We ran DFT-PBEsol on hexagonal YAlO3 (P63/mmc, #194) (-2.4% uniaxial strain along [1-100]) and found that its computed direct band gap is 3.984 eV.
When Al2InN3 (P-3m1, #164) (+1% biaxial strain in the (0001) plane) is calculated with HSE06@PBE, the computed direct band gap is 3.682 eV.